revPBE gives rock salt chromium mononitride in Fm-3m (remark: not the ground state) a calculated bandgap of 0.00 eV.
HSE06@PBE predicts that a (110) film of Si2N2O (about 14 Å thick, with As for the outermost N) has a calculated bandgap of 1.54 eV.